Calculated properties

(110) CuCl, reaction Cu(SCH3)* → Cu vacancy + Cu(SCH3)(g) at a top Cu atom (originally bonded to 3 Cl), A = 1.60 nm² per surface cell by ωB97M-V//r2SCAN+rVV10 (remark: not checked against measurements; the whole slab distorted, so it may not be the real surface) => etch product desorption energy 3.47 eV
near-interface fluorine interstitial in SiO2/Si(001) model 2, 1.3 Å from interface 1 into the Si, q = +1: bonded to 2 Si, q = -1: bonded to 1 Si by HSE (remark: one site in one model; a metastable level; includes a wider rearrangement of the stack; the defect moves or rebonds away from this site; this method missed its lab check) => thermodynamic transition level ε(+1/0) relative to the Si valence band maximum 0.68 eV, distance of the (+1/0) trap level below EC of Si 0.45 eV, E(+1/0) − EV, with EV of amorphous SiO2 4.44 eV, trap level (+1/0) below EC of a-SiO2 3.03 eV
5-layer stack of WSe2 in AbA BcB CaC AcA CbC stacking, stacking listed bottom to top, anions in uppercase by rev-vdW-DF2 (remark: not checked against measurements; sensitive to the choice of valence shells) => interlayer adhesion energy per interface 22.63 meV/Å^2
zircon-type ZrSiO4, H(i)–Al(Si) pair, charge -1, spin 1/2, about C1 symmetry, nucleus: O with 1 Si at 1.61 Å and 2 Zr at 2.21 to 2.22 Å, 2.22 Å from the atom with the most spin by DD-PBE0 on HSE06 geometries (remark: this charge is never the stable one; the sign means little, as η is near 1) => quadrupolar coupling constant χ of oxygen-17 -2.67 MHz
bare Cu(111), surface Cu atom (bonded to 9 Cu, and to Cl and Ge of the adsorbate; 0.1 Å above the adsorbate-free surface's top heavy atom; one of 2 alike) beside intact adsorbed GeCl2, coverage 1.14 per nm² by r2SCAN+rVV10 (remark: at best metastable, as a reacted form is lower) => lower end of the Cu–Cu bond-length range 2.52 Å, largest bond length d(Cu–Cu) 2.57 Å, Cu–Cl bond length to the adsorbate 2.37 Å, Cu–Ge bond length to the adsorbate 2.83 Å
niobium disilicide in No. 180, Ni diffusion by exchange with a vacancy, substitutional on the Nb site, paired with V_Nb by r²SCAN (remark: this method missed its lab check; an upper bound) => activation energy of diffusion at a fixed vacancy concentration 4.33 eV
c-boron nitride, H(i), M_tot = 1 μ_B at q = 0, M_tot = 0 μ_B at q = -1, metastable state at q = 0 by DD-r2SCAN => ΔQ (0/-1) 1.44 amu^½ Å, largest atomic displacement between the 0 and -1 charge states 0.40 Å
clean GaN(11-20), reaction Zn(C2H5)2(g) → ZnC2H5* + C2H5* (dissociative adsorption; ZnC2H5 goes to the N atom and C2H5 to the Ga atom) at two bonded surface atoms (bare Ga and bare N), 1.14 nm² cell by r2SCAN+rVV10 => outward dipole moment change of the cell, from the pre-step surface to the adsorbed products 0.24 e Å
amorphous oxide of In and Ga in the atomic ratio 1:2, O atom (neighbours Ga at 1.84 Å (which has 4 O), Ga at 1.84 Å (4 O), Ga at 1.89 Å (5 O)), no defects, quench #3, broadening = 1 eV, energy calibrated to expt. ZnO peak by r2SCAN with a full core hole (remark: such values missed their lab check; a learned potential made the glass) => onset energy of the oxygen K-edge NEXAFS spectrum at the 0.25 Mb level 533.42 eV, O K-edge XAS centroid (528–548 eV) 538.89 eV, E_peak (O K-edge XAS, peak 1 of 2) 535.8 eV, absorption peak position E_peak at the O K edge (peak 2 of 2) 546.0 eV
niobium in No. 229, B(i), in equilibrium with B2H6 and H2 at 1 bar each, compound phases excluded by r²SCAN (remark: this method missed its lab check on heats of solution; beyond the dilute limit, so only a formal value) => log₁₀ ceq (dissolved B atoms per host atom, T = 100 °C) 7.6, log₁₀ ceq (dissolved B atoms per host atom, T = 400 °C) 6.7, log₁₀ ceq (dissolved B atoms per host atom, T = 800 °C) 6.4
Pmc21 MgZnO2 doped with 2.6×10^21 cm^-3 Nb on Mg sites (12.5% substitution), ordered alloy, periodic dopants in charge state q = 0, undoped lattice parameters from r2SCAN, w/o SOC by HSE06 on r2SCAN geometries (remark: not checked against measurements) => electron Fermi energy (EF − Ec) with the donors replaced by host atoms and their electrons compensated by jellium 1.692 eV
α-cristobalite SiO2(101) at a hydroxyl coverage of 4.9 nm⁻² (one OH per silanol Si), reaction O-Zr(NEtMe)3* + H2S → O-Zr(NEtMe)2(SH)* + HNEtMe (co-reactant's ligand exchange; following O-H* + Zr(NEtMe)4 → O-Zr(NEtMe)3* + HNEtMe; the grafted Zr is bonded to one O and one OH of the surface), lateral cell size 1.63 nm² by rev-vdW-DF2//r2SCAN+rVV10 (remark: r2SCAN+rVV10 missed its lab check on barriers) => reaction barrier measured from an intermediate 0.50 eV, energy of the transition state with respect to the infinitely separated reactants -0.16 eV, reverse activation barrier from an intermediate 1.16 eV, overall activation energy (maximum energy increase from any state to any later state, including desorption) 1.13 eV
purple plague in No. 225, Pd(Al), rich limits from the elemental reference phases or the onset of spontaneous vacancy formation, neglecting secondary compound phases by PBEsol on r2SCAN geometries (remark: not checked against measurements) => dissolution energy of Pd from bulk Pd (Au-rich) -0.18 eV, dissolution energy of Pd from bulk Pd (Al-rich) 0.49 eV
amorphous In-Zn oxide (In:Zn = 1:2), O atom (bonded to 3 In and 1 Zn; 3.52 Å from the defect) at interstitial H (charge -1; as a hydroxyl; nearest metals In at 2.4 Å, Zn at 2.5 Å, Zn at 2.5 Å, In at 2.6 Å and Zn at 3.4 Å) by r²SCAN (remark: such values missed their lab check; a learned potential made the glass; it may ionize in a larger cell; metals trap two of the electrons, and in HSE06 such forms are almost never as stable as charge +1) => C_Q (e²qQ/h) of ¹⁷O -2.63 MHz, asymmetry parameter η of the electric field gradient tensor 0.88
otherwise clean Si(001)-2×1, band of the Si-Cl stretch of Cl bonded to Si (one mode per cell) at the reacting site before the step Cl* + H* → HCl(g) (at neighbouring atoms of two dimers in one row (Si-Cl and Sn-H)), 2.4 nm² cell by r2SCAN+rVV10 => band position (harmonic approximation) 533 cm⁻¹, harmonic wavenumber after deuteration (H → D) 533 cm⁻¹
an O vacancy with added H near the interface of monoclinic HfO2(001) on amorphous SiO2, 0.6 Å into the amorphous SiO2 from interface 1 by r²SCAN (remark: one site in one model; the passivant doesn't stay bonded at the defect; not checked against measurements) => energy required to remove the H atom to a free neutral atom at fixed defect charge +2 0.53 eV